Computed values

anatase TiO$_2$ supercell of 8 formula units with 1 Mg and 1 W substituting for Ti, lowest-energy configuration found, relaxed to zero stress, space group P$\bar{4}$2m, parent anatase axes with a ≤ b, single domain at 0 K and constant strain by r2SCAN+rVV10 with PBEsol's Born charges and ε∞ (remark: this method missed its lab check) => average static dielectric constant 39.1, total (electronic + ionic) dielectric constant along a 47.4, total (electronic + ionic) dielectric constant along b 47.4, static relative permittivity along the c axis 22.6
Ruddlesden-Popper Ca3Ti2O7, (001) film at +2% biaxial strain, space group Cmc21, the ideal Ruddlesden-Popper cell's axes a ≤ b, single domain at 0 K and fixed strain by DFT (LDA) (remark: the same calculation in r2SCAN+rVV10 missed its lab check; the cell is polar, so this may be a frozen ferroelectric's response) => average static dielectric constant 50.5, zero-frequency dielectric constant for E ⊥ film plane 22.0, total (electronic + ionic) dielectric constant along a 64.7, total (electronic + ionic) dielectric constant along b 64.7, static relative permittivity along the c axis 22.0
perovskite-type SrTiO$_3$, (001) film at +1% biaxial strain, space group Ima2, pseudocubic axes a ≤ b, single domain at 0 K and fixed strain by DFT (LDA) (remark: the same calculation in r2SCAN+rVV10 missed its lab check; the cell is polar, so this may be a frozen ferroelectric's response; its symmetry isn't settled; omits the quantum motion that keeps real SrTiO3 non-polar) => average static dielectric constant 260, zero-frequency dielectric constant for E ⊥ film plane 172, total (electronic + ionic) dielectric constant along a 301, total (electronic + ionic) dielectric constant along b 308, static relative permittivity along the c axis 172
(111) SrTiO$_3$/CaTiO$_3$ perovskite SL, 3 and 1 cation planes in turn, stress-free, space group P1, pseudocubic axes a ≤ b ≤ c, single domain at 0 K and fixed strain by DFT (LDA) (remark: the same calculation in r2SCAN+rVV10 missed its lab check; functionals disagree over twofold along one direction; functionals disagree on how polar it is; the cell is polar, so this may be a frozen ferroelectric's response; its symmetry isn't settled; omits the quantum motion that keeps real SrTiO3 non-polar) => average static dielectric constant 226, static k value (out of plane) 291, total (electronic + ionic) dielectric constant along a 329, total (electronic + ionic) dielectric constant along b 143, static relative permittivity along the c axis 206